Computed values

Compound & Symmetry & Case & Functional & Remark & Result \\
\hline
MgNiO₂ & I4₁/amd & - & AM05+SOC & not the ground state & average DOS within approximately ±0.2 eV of the Fermi level 0.424 states/eV per atom; maximum spin magnetic moment on a single atom 1.162 μ_B; magnitude of the largest atomic orbital magnetic moment 0.109 μ_B \\
RhPt & P4/mmm & - & DFT-PBEsol & - & average DOS within approximately ±0.2 eV of the Fermi level 1.732 states/eV per atom; direction-averaged Drude plasma frequency 9.241 eV; ω_p (basal plane) 9.107 eV; free-carrier plasma energy in the c direction 9.503 eV; orientationally averaged ρλ figure of merit 3.214 10⁻¹⁶ Ω m²; basal-plane ρλ 3.275 10⁻¹⁶ Ω m² \\
YbHgSn & P6₃mc & +2% (0001) biaxial strain, out-of-plane dimension fixed & DFT-PBEsol & doubtful & average DOS within approximately ±0.2 eV of the Fermi level 1.447 states/eV per atom \\
Ga₃PAs₂ & I4/mmm & constrained to the In₃PAs₂ lattice & TM & - & average DOS within approximately ±0.2 eV of the Fermi level 0.635 states/eV per atom \\
SnGe₄ & R3m & ε_[0001] = +0.8%, uniaxial & DFT-HSE06 & - & average DOS within approximately ±0.2 eV of the Fermi level 0.020 states/eV per atom; energy relative to the unstrained structure 0.669 meV atom⁻¹; uniaxial stress (tension positive) 1.043 GPa \\
MgTiIrZn & F-43m & - & DFT-HSE06 & - & average DOS within approximately ±0.2 eV of the Fermi level 0.578 states/eV per atom; average v_F 4.275 10⁵ m/s \\
Ta₃WCo₂ & Fmm2 & biaxially strained by +0.75% in the (001) plane & r²SCAN+rVV10 & - & average DOS within approximately ±0.2 eV of the Fermi level 0.795 states/eV per atom; energy relative to the unstrained structure 1.663 meV atom⁻¹; mean in-plane stress σ_∥ (positive = tensile) 2.570 GPa \\
TiNbAgAl₅ & P4/mmm & - & DFT-r2SCAN & - & average DOS within approximately ±0.2 eV of the Fermi level 0.704 states/eV per atom \\
TiPd₇ & I4/mmm & biaxially strained by +1.2% in the (100) plane & DFT-PBEsol & - & average DOS within approximately ±0.2 eV of the Fermi level 0.853 states/eV per atom; energy relative to the unstrained structure 2.246 meV atom⁻¹; mean in-plane stress σ_∥ (positive = tensile) 2.242 GPa \\
LaPtAs & I41md & +3% biaxial strain in the (110) plane & DFT-HSE06 & - & average DOS within approximately ±0.2 eV of the Fermi level 0.325 states/eV per atom; energy relative to the unstrained structure 21.99 meV atom⁻¹; mean in-plane stress σ_∥ (positive = tensile) 4.930 GPa \\
MgAgInSn & Cm & - & PBEsol+D3 & - & average DOS within approximately ±0.2 eV of the Fermi level 0.350 states/eV per atom; average v_F 6.557 10⁵ m/s \\
CeCoGe₃ & I4mm & +1% axial strain along [100] at fixed cross-section & r²SCAN-L & - & average DOS within approximately ±0.2 eV of the Fermi level 1.311 states/eV per atom \\
YCuMnGe₂ & I-4m2 & ε_[110] = -0.75%, uniaxial & DFT-PBEsol & - & average DOS within approximately ±0.2 eV of the Fermi level 0.529 states/eV per atom; DOS spin polarization near E_F -25.32 %; maximum spin magnetic moment on a single atom 2.873 μ_B; energy relative to the unstrained structure 0.404 meV atom⁻¹; uniaxial stress (tension positive) -1.027 GPa \\
TaNb₂RuN₄ & P3m1 & - & SCAN & - & average DOS within approximately ±0.2 eV of the Fermi level 0.468 states/eV per atom \\
D022 TaPt₃ & I4/mmm & - & DFT-r2SCAN & - & average DOS within approximately ±0.2 eV of the Fermi level 0.358 states/eV per atom; average v_F 5.627 10⁵ m/s \\
LaNiAs & I4₁md & constrained to the LaPtAs lattice & DFT-PBEsol & - & average DOS within approximately ±0.2 eV of the Fermi level 0.583 states/eV per atom \\